Calculated properties

r²SCAN+rVV10 predicts that rs-ZnO with 25 cation% Na and 25 cation% Al (stress-free, one quasi-random Zn24Na12Al12O48 cell) (remark: this method missed its lab check) has a total energy difference with respect to the wurtzite phase of -55.0 meV per formula unit.